First-principles data

| crystal | case | functional | remark | result |
|---|---|---|---|---|
| (11-26)[1-100] symmetric tilt grain boundary of hcp Re | - | LAK + Landauer transport | the same calculation in r2SCAN missed its lab check | resistance–area product (RA) 0.922 fΩ m²; mean electron reflection probability 55.3 %; area-normalised Landauer conductance, G/A 0.6003 ×10¹⁵ S/m² |
| hcp Ru(0001) / Pd3Si-terminated Fe2P-type Pd2Si(0001) junction | listed bottom to top, common cell with 16:3 surface unit cells, peak strain 1.8%, successive crystals' close-packed directions rotated 21° | LAK + Landauer transport | the same calculation in r2SCAN missed its lab check on sharp joins of pure metals; an idealized interface; may not be converged | resistance–area product (RA) 2.36 fΩ m²; mean electron reflectivity seen from the lower Ru 83.7 %; averaged electron reflection probability from the overlying Pd2Si side 44.5 %; area-normalised Landauer conductance, G/A 0.2712 ×10¹⁵ S/m² |
| (20-25)[1-210] symmetric tilt grain boundary of hcp Zr | - | PBEsol + Landauer transport | the same calculation in r2SCAN missed its lab check; may depend on the cell's size | resistance–area product (RA) 1.91 fΩ m²; mean electron reflection probability 53.5 %; area-normalised Landauer conductance, G/A 0.2797 ×10¹⁵ S/m² |
| BCC Mo(110)/FCC Cu(111) contact with 7.8 × 10¹⁴ atoms/cm² of interfacial fluorine | listed bottom to top, common cell with 11:14 surface unit cells, peak strain 1.7%, successive crystals' close-packed directions rotated 4° | PBEsol + Landauer transport | the same calculation in r2SCAN missed its lab check on sharp joins of pure metals; an idealized interface | resistance–area product (RA) 1.86 fΩ m²; mean electron reflectivity seen from the lower Mo 69.3 %; mean probability of electron backscattering into the upper Cu for incidence from that side 67.1 %; area-normalised Landauer conductance, G/A 0.3666 ×10¹⁵ S/m² |
| MnP-type NiSi 111° (1 0 1)/(-5 -3 1) asymmetric GB | - | PBEsol + Landauer transport | the same calculation in r2SCAN missed its lab check on pure metals' clean boundaries; may not be converged | resistance–area product (RA) 1.65 fΩ m²; mean electron reflection probability for incidence from the (1 0 1) grain 50.6 %; mean electron reflection probability for incidence from the (-5 -3 1) grain 50.0 %; area-normalised Landauer conductance, G/A 0.3055 ×10¹⁵ S/m² |
| (43-73) twin interface in WC-type TaN | - | LAK + Landauer transport | the same calculation in r2SCAN missed its lab check on pure metals' clean boundaries; sensitive to the cell, as the crystal has few channels | resistance–area product (RA) 70.7 fΩ m²; mean electron reflection probability 66.0 %; area-normalised Landauer conductance, G/A 0.009342 ×10¹⁵ S/m² |
| Σ37 (610)[001] symmetric tilt grain boundary in CsCl-type RuAl | - | PBEsol + Landauer transport | the same calculation in r2SCAN missed its lab check on pure metals' clean boundaries; its magnetic state is unsure | resistance–area product (RA) 0.579 fΩ m²; mean electron reflection probability 42.7 %; area-normalised Landauer conductance, G/A 0.7369 ×10¹⁵ S/m² |
| non-symmetric 45° GB on (-2 0 1)_1/(-9 1 2)_2 in the θ phase of CuAl2 | - | LAK + Landauer transport | the same calculation in r2SCAN missed its lab check on pure metals' clean boundaries | resistance–area product (RA) 0.958 fΩ m²; mean electron reflection probability for incidence from the (-2 0 1) grain 47.0 %; mean electron reflection probability for incidence from the (-9 1 2) grain 46.4 %; area-normalised Landauer conductance, G/A 0.4874 ×10¹⁵ S/m² |